Compound, System, Theory, Remark, "ε(+2/+1) − E_VBM, 4H-SiC [eV]"
one C atom replacing Si in the vicinity of the SiO2/4H-SiC(11-20) interface, "at a depth of 0.6 Å in amorphous SiO2 from interface 2, with 1 C and 3 O nearest neighbors", DFT (r2SCAN), one site in one model; a metastable level in HSE06; the same calculation in HSE06 missed its lab check, 0.14